First-principles data

1. CuSrH3 (space group Pm-3m): PBE density of states within about 0.2 eV of the Fermi level 0.052 states/eV per atom
2. ordered Hf0.25Zr0.25Ti0.5Si (space group Pm), uniaxial strain ∥ [010]: +3%: PBEsol (remark: doubtful: the k-mesh, or the interpolation on it, may be too coarse) density of states within about 0.2 eV of the Fermi level 0.271 states/eV per atom
3. Ge3C (space group P3m1): PBE density of states within about 0.2 eV of the Fermi level 0.180 states/eV per atom, shear modulus (Hill average) 47.16 GPa, Young's modulus (Hill average) 119.5 GPa, elastic constant C11 133.7 GPa, elastic constant C12 58.06 GPa, elastic constant C13 46.29 GPa
4. FeMnPdNi (space group Pmmm), +1% uniaxial strain along [010]: PBE density of states within about 0.2 eV of the Fermi level 1.046 states/eV per atom, mean Fermi velocity 3.063 10⁵ m/s, spin polarisation near the Fermi level -58.21 %, largest spin moment on one atom 3.517 μB, energy relative to the unstrained cell 0.283 meV/atom, uniaxial stress, positive in tension 0.839 GPa
5. Hf5CN4 (space group R-3m), +3% biaxial (0001) strain at constant perpendicular cell length: PBEsol density of states within about 0.2 eV of the Fermi level 0.307 states/eV per atom
6. InBSeF4 (space group F-43m): PBEsol (remark: doubtful) density of states within about 0.2 eV of the Fermi level 0.087 states/eV per atom
7. W3Ru (space group P2/m), shear strain of +2.4% between the [010] and [100] directions: PBEsol density of states within about 0.2 eV of the Fermi level 0.867 states/eV per atom, mean Fermi velocity 4.441 10⁵ m/s, energy relative to the unstrained cell 3.292 meV/atom, shear stress 2.967 GPa
8. SnSi3 (space group P21/m): PBEsol density of states within about 0.2 eV of the Fermi level 0.202 states/eV per atom
9. FeAlNAs (space group P3m1): r2SCAN (remark: not the ground state) density of states within about 0.2 eV of the Fermi level 0.482 states/eV per atom, mean Fermi velocity 4.109 10⁵ m/s, spin polarisation near the Fermi level -54.71 %, largest spin moment on one atom 3.641 μB
10. GeSi2C2 (space group R3m): optB88-vdW density of states within about 0.2 eV of the Fermi level 0.226 states/eV per atom
11. ZrTe2, sheet: PBEsol density of states within about 0.2 eV of the Fermi level 0.331 states/eV per atom
12. PdCd2Al (space group Pm): PBE density of states within about 0.2 eV of the Fermi level 0.357 states/eV per atom
13. MgLi (space group Pm-3m), on the lattice of MgAg: PBEsol density of states within about 0.2 eV of the Fermi level 0.393 states/eV per atom, mean Fermi velocity 9.278 10⁵ m/s, shear modulus (Hill average) 22.60 GPa, Young's modulus (Hill average) 57.00 GPa, elastic constant C11 55.03 GPa, elastic constant C12 32.14 GPa
14. CaCdO2 (space group P4/mmm): SCAN density of states within about 0.2 eV of the Fermi level 0.067 states/eV per atom
15. ordered W0.5Mo0.5Te2, sheet, isotropic in-plane strain of +1%: PBE (remark: doubtful) density of states within about 0.2 eV of the Fermi level 0.159 states/eV per atom
16. SnMoSe4 (space group P3m1): rSCAN density of states within about 0.2 eV of the Fermi level 0.245 states/eV per atom
17. MoSi2-type Au2Al (space group I4/mmm): rVV10 density of states within about 0.2 eV of the Fermi level 0.236 states/eV per atom, mean Fermi velocity 11.69 10⁵ m/s
18. rutile CrO2 (space group P42/mnm): PBE (remark: not the ground state) density of states within about 0.2 eV of the Fermi level 0.615 states/eV per atom, largest spin moment on one atom 1.624 μB
19. PbTiCSn (space group P3m1): PBEsol density of states within about 0.2 eV of the Fermi level 0.608 states/eV per atom
20. ordered PdNiSi0.5Ge1.5 (space group Pm), +3.6% biaxial (001) strain at constant perpendicular cell length: PBE density of states within about 0.2 eV of the Fermi level 0.337 states/eV per atom, energy relative to the unstrained cell 31.80 meV/atom, mean in-plane stress, positive in tension 8.762 GPa
21. La2Co2AlAs (space group P4mm): PBEsol density of states within about 0.2 eV of the Fermi level 0.671 states/eV per atom, spin polarisation near the Fermi level 22.23 %, largest spin moment on one atom 0.585 μB
22. Fe7Co (space group C2/m), uniaxial strain ∥ [001]: +3%: PBE density of states within about 0.2 eV of the Fermi level 0.759 states/eV per atom, spin polarisation near the Fermi level 20.02 %, largest spin moment on one atom 2.486 μB, energy relative to the unstrained cell 6.463 meV/atom, uniaxial stress, positive in tension 6.045 GPa
23. Co2IrSi6 (space group Immm): r2SCAN density of states within about 0.2 eV of the Fermi level 0.310 states/eV per atom
24. Th2Zn (space group I4/mcm): r2SCAN density of states within about 0.2 eV of the Fermi level 1.012 states/eV per atom